Computed values

Formula & System & Functional & Remark & Intensity-weighted mean harmonic frequency [cm^-1] & Harmonic vibrational frequency upon H-to-D isotopic substitution [cm^-1] \\
\hline
hydroxylated α-cristobalite SiO2(101) (single silanols, 4.9 OH/nm²) & band of the Si-O stretch of OH bonded to Si (mixed with the motion of the slab's own bonds; bend of OH bonded to Si; 7 modes per cell) at the reacting site before the step Hf-O-H* + HfCl4 → Hf-O-HfCl3* + HCl (earlier: HfCl4 binds at O-H and loses Cl as HCl, then H2O replaces the grafted group's Cl with OH, releasing HCl (three times)), slab model with a cell area of 1.6 nm² & r2SCAN+rVV10 & such values missed their lab check in r2SCAN+rVV10 & 937 & 926 \\